TiS2 (P63mc) by r2SCAN + spin-orbit coupling (remark: The undoped crystal's own electrons and holes change the coefficient by 10 μV/K or more up to 10¹⁸ per cm³ at 300 K, up to 10²⁰ at 600 K and up to 10²⁰ at 900 K, and the second set's often at heavier doping and lower temperature too. Those values hang on the gap, and on giving electrons and holes the same relaxation time. r2SCAN usually makes a gap too narrow. HSE06 gives these bands a gap of 0.68 eV) -> σ$_{aa}$/τ at zero doping and T = 300 K 0.19 ×10¹⁸ per Ω m s, σ$_{aa}$/τ at zero doping and T = 600 K 3.6 ×10¹⁸ per Ω m s, σ$_{aa}$/τ at zero doping and T = 900 K 11 ×10¹⁸ per Ω m s, intrinsic c-axis conductivity per unit relaxation time (σ$_{c}$/τ) at T = 300 K 0.0072 ×10¹⁸ per Ω m s, intrinsic c-axis conductivity per unit relaxation time (σ$_{c}$/τ) at T = 600 K 0.18 ×10¹⁸ per Ω m s, intrinsic c-axis conductivity per unit relaxation time (σ$_{c}$/τ) at T = 900 K 1.2 ×10¹⁸ per Ω m s
Mn(HSO4)2 (P21/c) by r2SCAN+U (remark: without LO-TO splitting) -> top zone-centre optical mode 3320 cm-1
Au$_{3}$P$_{11}$ (Cm), T = 300 K by DFT-r2SCAN -> cutoff frequency for 50% of the phonon heat transport in 100 nm grains 143 cm-1, cutoff frequency for 90% of the phonon heat transport in 100 nm grains 260 cm-1
orthorhombic PdS$_{2}$ (Pbca), n-type conduction by r2SCAN + spin-orbit coupling (remark: The undoped crystal's own electrons and holes change the coefficient by 10 μV/K or more up to 10¹⁹ per cm³ at 300 K, up to 10²⁰ at 600 K and up to 10²⁰ at 900 K, and the second set's often at heavier doping and lower temperature too. Those values hang on the gap, and on giving electrons and holes the same relaxation time. r2SCAN usually makes a gap too narrow. HSE06 gives these bands a gap of 0.86 eV) -> Seebeck coefficient at 900 K and a carrier concentration of 1e+18 cm⁻³ -22 μV/K, Seebeck coefficient at 900 K and a carrier concentration of 1e+19 cm⁻³ -29 μV/K, Seebeck coefficient at 900 K and a carrier concentration of 1e+20 cm⁻³ -94 μV/K, Seebeck coefficient at 900 K and a carrier concentration of 1e+21 cm⁻³ -145 μV/K
CuMgO₂ (I4₁/amd), 300 K by DFT-r2SCAN -> a-axis lattice thermal conductivity of a single 100 nm grain 13 W/(m·K), lattice thermal conductivity along the b axis within a single 100 nm grain 13 W/(m·K), c-axis lattice thermal conductivity of a single 100 nm grain 4.7 W/(m·K)
Ba(OCN)I (Pnma), p-type conduction by HSE06 + spin-orbit coupling -> Seebeck coefficient at 600 K and a carrier concentration of 1e+18 cm⁻³ 696 μV/K, Seebeck coefficient at 600 K and a carrier concentration of 1e+19 cm⁻³ 497 μV/K, Seebeck coefficient at 600 K and a carrier concentration of 1e+20 cm⁻³ 300 μV/K, Seebeck coefficient at 600 K and a carrier concentration of 1e+21 cm⁻³ 109 μV/K
tetragonal rutile SnO$_{2}$ by r2SCAN + spin-orbit coupling -> thermopower S (undoped, T = 900 K) -814 μV/K
Ho(OH)$_{3}$ (P6$_{3}$/m), p-type conduction by DFT-HSE06 -> Seebeck coefficient at 900 K and a carrier concentration of 1e+18 cm⁻³ 712 μV/K, Seebeck coefficient at 900 K and a carrier concentration of 1e+19 cm⁻³ 514 μV/K, Seebeck coefficient at 900 K and a carrier concentration of 1e+20 cm⁻³ 321 μV/K, Seebeck coefficient at 900 K and a carrier concentration of 1e+21 cm⁻³ 159 μV/K
AgZnScF$_{6}$ (P-31c) by DFT-r2SCAN -> average on-site force constant of Ag 49 N/m, average on-site force constant of Zn 176 N/m, average on-site force constant of Sc 311 N/m, average on-site force constant of F 104 N/m
O3-KCrO$_{2}$ by DFT-HSE06 -> electronic contribution to the dielectric constant 3.90, n 1.97, optical birefringence 0.233, optical reflectivity at photon energies below E$_{g}$ 0.107, electronic polarisability 5.64 Å³ per formula unit
L12 TiPt$_{3}$ by DFT-r2SCAN -> mean linear CTE at 300 K 9.3 10⁻⁶/K, mean CLTE, 300 K to 1000 K 9.6 10⁻⁶/K, full-QHA average linear expansion coefficient α at 300 K 10.0 10⁻⁶/K, Gruneisen constant at 300 K 2.69, rate of pressure rise with temperature at constant volume at 300 K 7.1 MPa/K, ZPE-induced relative change in equilibrium volume 0.29 % of volume
TiB (Pnma) by DFT-r2SCAN -> phonon energy ħω below which 50% of the resistivity ρ(77 K) arises 31 meV
BiMg$_{2}$GaO$_{6}$ (R3), p-type conduction by r2SCAN + spin-orbit coupling -> (PF/τ)_max (300 K) 23 ×10¹⁰ W/(m K² s), (PF/τ)_max (600 K) 37 ×10¹⁰ W/(m K² s), (PF/τ)_max (900 K) 38 ×10¹⁰ W/(m K² s)
SrPtGe$_{3}$ (I4mm) by DFT-r2SCAN -> Δa/a (%) per 1% ΔV/V 0.35, Δc/c (%) per 1% ΔV/V 0.31
CaLa$_{2}$Te$_{4}$ (P2/m), T = 600 K by r2SCAN+rVV10 -> median free path ℓ of the phonons that carry heat 13 nm, median group velocity of heat-carrying phonons 1.4 km s⁻¹, median heat-carrier lifetime 8.9 ps
Ba$_{2}$FeRuO$_{6}$ (Fm-3m) by r2SCAN+U -> calculated minimum direct band gap 1.10 eV
Sr2PtH6 (Cmce) by DFT-r2SCAN -> centroid of the Sr-projected phonon DOS 118 cm-1, centroid of the Pt-projected phonon DOS 79 cm-1, centroid of the H-projected phonon DOS 998 cm-1
BaCaCoO$_{4}$ (P2$_{1}$/m) by r2SCAN+U (remark: has imaginary modes; without LO-TO splitting) -> top zone-centre optical mode 744 cm-1
CdGeO$_{3}$ ilmenite, T = 300 K by DFT-r2SCAN -> cutoff frequency for 50% of the phonon heat transport in 100 nm grains 80 cm-1, cutoff frequency for 90% of the phonon heat transport in 100 nm grains 239 cm-1
La$_{3}$NiPd$_{2}$Sn$_{3}$ (P-62m) by PBEsol + spin-orbit coupling -> room-temperature resistivity 43 μΩ-cm
TmBi (Fm-3m) by DFT-HSE06 -> thermopower S (undoped, T = 300 K) -5 μV/K, thermopower S (undoped, T = 600 K) -11 μV/K, thermopower S (undoped, T = 900 K) -15 μV/K
TcO$_{3}$F (P2$_{1}$/c) by r2SCAN+rVV10 and r2SCAN -> electron polaron coupling constant α 5.05, electron polaron binding energy 238 meV, electron polaron mass 17 mₑ, average LO phonon energy 43 meV
CLYC (Cs$_{2}$LiYCl$_{6}$), n-type conduction by HSE06 + spin-orbit coupling -> (PF/τ)_max (300 K) 15 ×10¹⁰ W/(m K² s), (PF/τ)_max (600 K) 33 ×10¹⁰ W/(m K² s), (PF/τ)_max (900 K) 41 ×10¹⁰ W/(m K² s)
BaCaCdSb$_{2}$ (Cmc2$_{1}$), T = 300 K by r2SCAN+rVV10 -> κ$_{lat}$ (a axis) 2.2 W/(m·K), b-direction phonon thermal conductivity k$_{ph}$ 1.5 W/(m·K), κ$_{lat}$ (c axis) 1.3 W/(m·K)